Formula & Space group & Theory & P–O nearest-neighbor distance [Å] & Mn–O nearest-neighbor distance [Å] \\
\hline
Mn₂O(PO₄) & C2/c, No. 15 & r2SCAN+U & 1.52 & 1.92 \\